{"compound": "hexagonal Ga1 N3 Y4", "space_group": "P63/mmc, No. 194", "system": "neutral Y vacancy defect (6-fold site), 48-atom simulation cell", "method": "LDA", "remark": "doubtful", "electronic DOS in a window of about ±0.4 eV centered on the Fermi energy [states/eV per atom]": 0.319}
{"compound": "hexagonal Co3 Ru1", "space_group": "P-6m2, No. 187", "system": "(11-20) face, 5.1-Å-thick slab", "method": "PBEsol+DMFT", "largest local d moment surviving at long times in the paramagnet [μB]": 1.400, "maximum equal-time d-shell moment [μB]": 1.796, "effective mass enhancement": 2.951}
{"compound": "tetragonal ordered RuGe0.125Si0.875", "space_group": "P4/mmm, No. 123", "method": "optB88-vdW", "remark": "doubtful: it includes the strain energy of another functional's geometry", "formation energy per atom [eV per atom]": -0.41}
{"compound": "monoclinic Ca3 Ge4 Pt2 Rh2", "space_group": "C2/m, No. 12", "system": "Ge-site Si (3-fold site), 1-in-12 replacement", "method": "MACE-MPA-0 (machine-learned potential)", "energy of substitution [eV]": -0.13}
{"compound": "trigonal C2 S2 Y1 Zr3", "space_group": "P3m1, No. 156", "system": "C-site Si (next to 6 Zr), 1-in-8 replacement", "method": "r2SCAN", "lattice parameter along the a axis [Å]": 3.530, "unit cell dimension c [Å]": 12.45, "average distance from the dopant site to its 6 nearest neighbors [Å]": 2.540, "ΔV/V (per-atom volumes) [%]": 3.066}
{"compound": "monoclinic Ge1 Hg1 Se1", "space_group": "P21/m, No. 11", "system": "(010) face, 4.0-Å-thick slab", "method": "LDA", "electron affinity χ [eV]": 4.14}
{"compound": "cubic Co6 Nb1 Ti1", "space_group": "Fm-3m, No. 225", "system": "Ti-site Zr, 1-in-4 replacement", "method": "r2SCAN", "electronic DOS in a window of about ±0.4 eV centered on the Fermi energy [states/eV per atom]": 0.983}
{"compound": "orthorhombic Co2 Cu1 F8 Sr1", "space_group": "Cmmm, No. 65", "method": "r2SCAN", "lattice parameter along the a axis [Å]": 6.756, "unit-cell parameter b [Å]": 7.201, "unit cell dimension c [Å]": 6.598, "calculated density [g cm⁻³]": 4.356, "mean nearest-neighbour (NN) spacing [Å]": 2.042, "minimum nearest-neighbour distance [Å]": 1.964}
{"compound": "tetragonal Al1 Mg1 N1 Y2", "space_group": "P4/mmm, No. 123", "system": "neutral Y vacancy defect, 30-atom simulation cell", "method": "HSE06", "electronic DOS in a window of about ±0.4 eV centered on the Fermi energy [states/eV per atom]": 0.297}
{"compound": "Au1 Hf2 Pd2", "system": "(001) slab, approximately 10 Å thick, indexed in the ordered unit cell, with Ag on the outermost Au sites", "method": "r2SCAN", "workfunction [eV]": 4.26}
{"compound": "monoclinic Li5 Nb1 O5", "space_group": "C2/c, No. 15", "system": "neutral Li-on-Nb antisite defect, 44-atom simulation cell", "method": "DD-RSH-CAM", "calculated energy gap between occupied and unoccupied states [eV]": 3.947, "net spin magnetic moment per cell [μB]": 4, "largest atomic spin magnetic moment [μB]": 0.796}
{"compound": "orthorhombic Ir1 Pd10 Zn5", "space_group": "Immm, No. 71", "method": "PET-MAD-S 1.6 (machine-learned potential)", "Voigt–Reuss–Hill shear modulus [GPa]": 46.18, "E_VRH [GPa]": 125.8, "highest Γ-point phonon frequency of the simulation cell [cm⁻¹]": 229.4, "Voigt-Reuss-Hill Poisson ratio ν_VRH": 0.361, "longitudinal sound speed in the polycrystalline material [km s⁻¹]": 4.301, "transverse sound velocity vt of the polycrystalline aggregate [km s⁻¹]": 2.003}
{"compound": "monoclinic Al1 Cu3 Ga1 Y2", "space_group": "Cm, No. 8", "method": "PBEsol", "average volume per atom [Å³/atom]": 17.5}
{"compound": "monoclinic ordered In0.2Al0.8As0.4Sb0.6", "space_group": "Cm, No. 8", "method": "HSE06", "mean interatomic distance between arsenic and its 4 nearest neighbouring atoms [Å]": 2.510}
{"compound": "tetragonal In2 N4 Sc1 Y1", "space_group": "I-4m2, No. 119", "system": "(100) face, 7.1-Å-thick slab", "method": "PBEsol", "calculated bandgap energy [eV]": 0.77}
{"compound": "tetragonal Ge2 Hf2 Pd1", "space_group": "P4/mbm, No. 127", "method": "PBEsol", "incompressibility [GPa]": 158}
{"compound": "tetragonal Cu3 Fe1 Zr4", "space_group": "P4/mmm, No. 123", "system": "(110) face, 9.0-Å-thick slab", "method": "PBEsol", "magnetic moment [μB per atom]": 0.02}
{"compound": "tetragonal Ag1 Ge2 Hf1", "space_group": "P4/nmm, No. 129", "system": "(100) face, 5.8-Å-thick slab", "method": "PBEsol", "electronic DOS in a window of about ±0.2 eV centered on the Fermi energy [states/eV per atom]": 0.550}
{"compound": "monoclinic ordered Hf0.5Ti0.5Ni", "space_group": "P21/m, No. 11", "system": "(010) face, 5.9-Å-thick slab", "method": "r2SCAN", "workfunction [eV]": 4.03}
{"compound": "trigonal Al1 O3 Sn1", "space_group": "P-31m, No. 162", "method": "HSE06", "calculated bandgap energy [eV]": 3.54}
{"compound": "rhombohedral Mo3 Sb2 V3", "space_group": "R32, No. 155", "system": "(10-10) face, 8.1-Å-thick slab", "method": "r2SCAN+SOC", "calculated bandgap energy [eV]": 0.00}
{"compound": "CdSn4Te5", "space_group": "I4/mmm", "system": "(100) surface, 8.8 Å film", "method": "PET-OMat-S (machine-learned potential)", "E_surf [J m⁻²]": 0.13}
{"compound": "orthorhombic Au1 Sr2", "space_group": "Pnnm, No. 58", "system": "(001) face, 9.0-Å-thick slab", "method": "r2SCAN", "electronic DOS in a window of about ±0.2 eV centered on the Fermi energy [states/eV per atom]": 0.679}
{"compound": "MgIn2", "space_group": "Cm", "system": "(010) surface, 10.0 Å film", "method": "WC", "remark": "doubtful: it includes the strain energy of another functional's geometry", "E_surf [J m⁻²]": 0.62}
{"compound": "orthorhombic Mg3 O8 V2", "space_group": "Cmce, No. 64", "method": "r2SCAN", "calculated largest spacing between adjacent energy levels near the Fermi level [eV]": 3.718, "calculated energy gap between occupied and unoccupied states [eV]": 3.718, "measured": "optical gap = 3.85 eV (fundamental absorption boundary, optical absorption)"}
{"compound": "orthorhombic Co1 Ti3", "space_group": "Cmcm, No. 63", "method": "HSE06", "electronic DOS in a window of about ±0.4 eV centered on the Fermi energy [states/eV per atom]": 0.823}
{"compound": "rhombohedral C7 Hf6 Nb1", "space_group": "R-3m, No. 166", "system": "neutral N interstitial, 42-atom simulation cell", "method": "HSE06", "electronic DOS in a window of about ±0.4 eV centered on the Fermi energy [states/eV per atom]": 0.184}
{"compound": "FrTl3I4", "space_group": "Cmmm", "system": "Zn substituting for Tl (site 1 of 2), 1 in 12", "method": "HSE06", "calculated largest spacing between adjacent energy levels near the Fermi level [eV]": 1.520, "calculated energy gap between occupied and unoccupied states [eV]": 1.062, "net spin magnetic moment per cell [μB]": 1, "largest atomic spin magnetic moment [μB]": 0.548}
{"compound": "trigonal La1 Mg1 Ni2 Si2", "space_group": "P-3m1, No. 164", "method": "PBEsol", "electronic DOS in a window of about ±0.4 eV centered on the Fermi energy [states/eV per atom]": 0.606}
{"compound": "alpha-Ge3N4", "system": "Ge-site Li (site 1 of 2), 1-in-12 replacement", "method": "HSE06", "energy of substitution [eV]": 5.41}
{"compound": "tetragonal Al3 Ti1", "space_group": "I4/mmm, No. 139", "system": "Al-site Au (site 5 of 5), Au doping level: 8.33%", "method": "optB88-vdW", "electronic DOS in a window of about ±0.4 eV centered on the Fermi energy [states/eV per atom]": 0.496}
{"compound": "Ag4Si2SeSTe4", "space_group": "Cm", "method": "mBEEF", "remark": "doubtful: it includes the strain energy of another functional's geometry", "alloy formation enthalpy from the Cmc21 parent compounds Ag2SiSeTe2 and Ag2SiSTe2 [meV/atom]": 0.279}